DD-RSH-CAM gives Co_Al in luzonite Ga0.75Al0.25As (an ordered alloy) (remark: this charge state isn't settled) a closest cobalt–arsenic distance, charge state -1 of 2.46 Å and a displacement of Co from the lattice site in charge state -1 of 0.00 Å.

r²SCAN ΔSCF on r²SCAN+rVV10 geometries gives a Ga atom (in CH3Ga; bonded to C, and to 3 O of the surface) of the adsorbed product of the step O-H* + O-GaMe2* → (O)2GaMe* + CH4 (earlier: GaMe3 binds at O-H and loses Me as CH4) on hydroxylated α-Al2O3(0001) (15.3 bridging OH/nm²) (coverage 0.73 per nm²) (remark: not checked against measurements; the product may have lower forms) a Ga 2p3/2 core-level shift (CLS) from gallium coordinated to 3 C in an isolated GaMe3 molecule of -1.95 eV, an initial-state term of the Ga 2p3/2 BE shift, ref. Ga bonded to 3 C in gaseous GaMe3 of -1.33 eV and a screening part of the Ga 2p3/2 shift with respect to Ga bonded to 3 C in gaseous trimethylgallium of -0.62 eV.

ωB97M-V/SMD//B3LYP-D4 gives the aqueous cleavage of the Hf-O bond of Hf(OH)3-OSi(OH)3 (a cluster model of a silicate of Hf) by HCl (3 further explicit waters, etchant at 1 mol/L, its parts already together, a path on which the metal first binds the new group) (remark: this method missed its lab check; the metal has fewer neighbors than in many solids, so may react far more easily than its film; the metal may hold too few waters; ωB97M-V's barriers on metals are below measured ones; forms with a further bridge, which can be much lower, were left out) a lg(k/s⁻¹) per bond from Eyring theory at 25 °C and c(preassociated etchant) = 1 mol/L of 0.8.

r²SCAN gives an ordered alloy with Cd on 1 of 8 In sites in InP (F-43m) (neutral In7CdP8 cell of symmetry F-43m, in tension along [111], other stresses relaxed) a dilatation at 1% applied strain in tension of 0.4 %, a dilatation at 2.5% applied strain in tension of 1.1 %, a dilatation at 5% applied strain in tension of 2.3 %, a dilatation at 7.5% applied strain in tension of 3.6 %, a dilatation at 10% applied strain in tension of 5.2 % and a dilatation at 12.5% applied strain in tension of 7.0 %.

HSE06 gives Te_O in ZnO (net spin 0 μB at charge +6 and 1 μB at charge +5) (remark: the same atoms are lower as another defect; it has rearranged away from the named sites; one charge is never the lowest (negative U); an unsure charge correction; one vibration describes it poorly; from an extrapolated curve; such values missed their lab check) an electron–phonon coupling strength (Huang–Rhys factor) in charge state +5, from the geometry of charge state +6 of 110.

BEEF-vdW on rev-vdW-DF2 geometries predicts that an ordered monolayer of the sulfonic acid C6H6O3S (R-SO3H → RSO3* + ½ H2, R = phenyl) on clean rhodium (111) surface (3.22 molecules per nm², 1 per cell) (remark: this kind of calculation missed its lab check; such changes were mostly too negative) has a work-function modification Δϕ due to the coating of -2.28 eV.

rev-vdW-DF2 gives the band of the O-H stretch of hydrogen-bonded OH bonded to three Mg (the lower in wavenumber of 2 such; one mode per cell) at the reacting site after the step O-H* + Hf(NMe2)4 → O-Hf(NMe2)3* + HNMe2 on MgO(111) covered with bridging OH at 13.1 per square nanometre (0.9 nm² cell) (remark: the product may have lower forms) an average length of the bonds undergoing the stretching vibration of 0.988 Å.

r²SCAN ΔSCF on r²SCAN+rVV10 geometries predicts that a Br atom (in Br3Ti; bonded to Ti, and to Si of the surface) of reacted TiBr4 (split into Br3Ti (on Ni and Si) and Br (on Si)) on bare NiSi (010) substrate (Pnma axes, b < a, c) (coverage 0.89 per nm²) (remark: its lab check passed, but had no case like this; the thin slab distorts; the surface is metastable, as it has a lower form; other products may be lower) has a BE(Br 3d5/2) relative to the Fermi edge with single-line experimental calibration of 69.18 eV.

PBEsol ΔSCF on r²SCAN geometries gives an O atom (bonded to 3 Hf at 1.99 to 2.16 Å; 2.7 Å from the defect's centre; 4.4 Å into the monoclinic HfO2(010) from the electrode's outer plane) at H on O's site (1.7 Å into the monoclinic HfO2(010) from the electrode's outer plane) in a stack of monoclinic HfO2(010) sandwiched between Pt(111) electrodes (remark: atoms' shifts narrowly missed their lab check; one small model of the interface; the shift's zero is unsure by a few tenths of an eV) an O 1s binding energy shift referenced to the average in defect-free monoclinic HfO2(010) at 3–5.5 Å from the metal of 0.00 eV, an O 1s binding-energy shift excluding final-state screening, referenced to the average 3 to 5.5 Å from the metal in monoclinic HfO2(010) without the defect of 0.02 eV and a core-hole screening contribution to the O 1s BE shift, referenced to the average over sites 3–5.5 Å from the metal in defect-free m-HfO2(010) of -0.02 eV.

LC-ωPBE-D3(BJ)/SMD//B3LYP-D4 predicts that the aqueous oxidation of the Si-H bond of SiH-H on an edge of a ten-atom cage cut from silicon and capped with H, as on a (100) face (a cluster model of silicon) by ClO⁻ (3 further explicit waters, etchant at 1 mol/L, multistep oxidation) (remark: this method missed its lab check; the change with temperature is unreliable; only the oxidant's O transfer was searched, and its Cl transfer may be much faster) has a log10 of the Eyring rate constant per bond (s⁻¹) at 80 °C and 1 M etchant of -7.0.

RPBE//r²SCAN+rVV10 predicts that the reaction GaMe3 → GaMe2* + Me* (dissociative adsorption) on bare Ta(110) (1.23 nm² cell) (remark: r2SCAN+rVV10 missed its lab check on barriers) has an E_a (relative to the adsorbed state) of 0.12 eV, an E_TS relative to separated reactants of -0.51 eV and an E_a,rev of 1.01 eV.

harmonic transition-state theory on r²SCAN+rVV10//rev-vdW-DF2 gives the cleavage of HCHO* into HCO* and H* on the (111) face of iridium predosed with 2.5 Me-amd per square nanometre (1.61 nm² cell, Me-amd: N,N'-dimethylacetamidinate) (remark: the same calculation in rev-vdW-DF2 missed its lab check on clean surfaces' barriers) a 200 °C forward rate constant, log10(k/s⁻¹) of 11.9, a 300 °C forward rate constant, log10(k/s⁻¹) of 12.0, a 400 °C forward rate constant, log10(k/s⁻¹) of 12.1 and a log10 of the reverse reaction rate per site in s⁻¹ at unit coverages and 300 °C of 5.2.

r²SCAN gives SiC (F-43m) (in compression along [110], other stresses relaxed) a lateral strain ε_lat parallel to [001] at 0.8% axial shortening of 0.3 %, a lateral strain ε_lat parallel to [001] at 2% axial shortening of 0.7 %, a lateral strain ε_lat parallel to [001] at 4% axial shortening of 1.3 %, a lateral strain ε_lat parallel to [001] at 6% axial shortening of 2.0 %, a lateral strain ε_lat parallel to [001] at 8% axial shortening of 2.6 % and a lateral strain ε_lat parallel to [001] at 10% axial shortening of 3.2 %.

harmonic transition-state theory on r²SCAN+rVV10//rev-vdW-DF2 gives SiH2I2(ads) → SiHI2(ads) + H(ads) on NbSi2(10-12) (Si termination, Br precoverage 6.5 nm⁻²) (1.53 nm² cell) (remark: the same calculation in rev-vdW-DF2 missed its lab check on clean surfaces' barriers; the surface itself rearranges; the layer rearranges into a higher form than its reference, and a lower one may exist; the barrier may be far too high, as the top wasn't joined to the reactant; no saddle, as the path falls straight to the products) a 200 °C forward rate constant, log10(k/s⁻¹) of -1.7, a 300 °C forward rate constant, log10(k/s⁻¹) of 0.8, a 400 °C forward rate constant, log10(k/s⁻¹) of 2.6, a log10 of the reverse reaction rate per site in s⁻¹ at unit coverages and 300 °C of 3.3 and a decadic logarithm of the reactive sticking coefficient at 300 °C in the absence of blocking by the layer of -12.3.

r²SCAN predicts that a Ga atom (bonded to 4 O; 3.49 Å from the defect) at interstitial H (charge -1; as a hydroxyl; nearest metals Ga at 2.4 Å, Ga at 2.6 Å, Ga at 2.9 Å, Zn at 3.0 Å and Ga at 3.1 Å) in amorphous Ga-Zn mixed oxide with a molar Ga-to-Zn ratio of 2:1 (remark: such values missed their lab check; a learned potential made the glass; metals trap two of the electrons) has a quadrupole interaction constant C_Q of the ⁷¹Ga nucleus of -17.5 MHz and a η_Q of 0.79.

optB88-vdW on rev-vdW-DF2 geometries predicts that an ordered monolayer of the phosphonic acid C7H9O3P (R-PO(OH)2 → RPO3H* + ½ H2, R = benzyl) on clean ruthenium (0001) surface (3.97 molecules per nm², 2 per cell) (remark: not checked against measurements; noisy by about 0.05 eV) has a WF of the uncoated surface of 5.33 eV.

r²SCAN on HSE06 geometries predicts that Co_C in cubic diamond (C) (charge -1, spin 1, about C3v symmetry, nucleus: C with 4 C at 1.51 to 1.55 Å, 2.6 Å from the atom with the most spin, mean of 3 alike) has a spin density integrated over the atom's Voronoi cell of 0.013 electrons.

HSE06 gives the Al_Hf–Si_Hf center in monoclinic HfO2 (charge 0, spin 1/2, about C1 symmetry, nucleus: Si with 4 O at 1.64 to 1.66 Å, part of the defect, 2.87 Å from the atom with the most spin) (remark: a lower, rearranged state exists) a spin density integrated over the atom's Voronoi cell of -0.006 electrons, a local s-channel spin population (PAW-sphere projection) of -0.002 electrons, a l = 1 component of the spin population in the atom's PAW sphere of -0.004 electrons and a d-orbital spin population in the atom's PAW sphere of 0.001 electrons.

LDA + Landauer transport predicts that manganese at the symmetric [-111] tilt boundary Σ7 (321) of fcc copper (substituting for Cu, 4.18 solute atoms per nm²) (remark: the same calculation in r2SCAN missed its lab check on pure metals' clean boundaries; the solute changed the boundary's structure; the functionals differ widely on the added resistance; what a magnetic solute adds depends strongly on the functional; may not be converged) has an increase in resistance-area product over the clean boundary of 0.12 fΩ m², a RA product of 0.272 fΩ m², an average electron reflection coefficient of 23.7 % and a Landauer G/A of 0.8737 ×10¹⁵ S/m².

TASK gives a vacancy on the P site near the interface of Al2O3 and In-terminated InP (001) (1.9 Å into the InP from interface 2, the lower cation-terminated (001) face of InP against Al2O3, at a site bonded to 4 In) (remark: one site in one model; the defect moves or rebonds away from this site; includes a wider rearrangement of the stack; the same calculation in HSE06 missed its lab check) a trap energy E_T − E_V for the +3/+1 transition, with respect to the InP valence band of 0.85 eV and a trap energy E_T − E_V for the +1/0 transition, with respect to the InP valence band of 1.75 eV.

r²SCAN gives an O atom (bonded to 2 Ga and 1 Zn; to 1 In, 2 Ga and 1 Zn without the defect; 2.82 Å from the defect) at interstitial H (charge -1; as H on metal; nearest metals Ga at 1.6 Å, In at 1.9 Å, Ga at 2.9 Å, In at 3.3 Å and Ga at 3.4 Å) in amorphous 2:3:1 indium-gallium-zinc oxide (remark: such values missed their lab check; a learned potential made the glass; usually not the lowest form at this charge; includes a lasting rearrangement of the glass) a nuclear quadrupole coupling constant C_Q of ¹⁷O of 4.07 MHz and a η_Q of 0.25.

rev-vdW-DF2 on r²SCAN+rVV10 geometries predicts that the reaction Si-H + NH3 → Si-NH2 + H2 of one molecule with one Si-H bond in Si-rich hydrogenated amorphous silicon nitride (a-SiN:H, 13 at.% H, Si52N56H16 supercell) (at the bond with the lowest transition state found) (remark: barely checked against measurements; the glass is a bond-switching model; probably about 0.2 eV too low, to judge by coupled cluster on molecules) has an activation energy relative to the molecule's lowest-energy state next to the bond of 1.20 eV.

LAK on r²SCAN geometries gives a Zn atom (bonded to 3 O and 1 H; to 4 O without the defect; 1.71 Å from the defect) at interstitial H (charge -1; as H on metal; nearest metals Zn at 1.6 Å, Zn at 1.7 Å, In at 2.8 Å, Zn at 2.8 Å and Zn at 3.3 Å) in amorphous In-Zn mixed oxide with a molar In-to-Zn ratio of 1:2 (remark: such values missed their lab check; a learned potential made the glass; usually not the lowest form at this charge) a nuclear quadrupole coupling constant C_Q of ⁶⁷Zn of 23.1 MHz.

r²SCAN ΔSCF on r²SCAN+rVV10 geometries gives a C atom (in C4H10Al; bonded to 2 H, C and Al; one of 2 alike) of reacted AlEt3 (split into C4H10AlF (with F from the slab, on F) and C2H5 (on Si)) on β-phase Si3N4(0001) with F and NH densities of 6.0 and 6.0 per nm² (coverage 0.67 per nm²) (remark: its lab check passed, but had no case like this; other products may be lower) a C 1s core ionization energy (relative to the vacuum level of the surface with no adsorbate, calibrated using one experimental peak) of 288.57 eV.